Simulation summary

Crystal & Case & Functional & Remark & ¹⁷O quadrupole coupling constant (C_Q) [MHz] \\
\hline
amorphous InGaZnO4 (cooled at 3 K/ps) & O atom (bonded to 2 In and 2 Ga; to 1 In and 2 Ga without the defect; 3.13 Å from the defect) at an O vacancy holding one H (charge +1; as H on metal; the missing O was bonded to 2 In, 1 Ga and 1 Zn; nearest metals In at 2.1 Å, Zn at 2.2 Å, Ga at 2.2 Å, In at 2.8 Å and Ga at 3.3 Å) & HSE06 on r²SCAN geometries & such values missed their lab check; a learned potential made the glass; includes a lasting rearrangement of the glass & 2.72 \\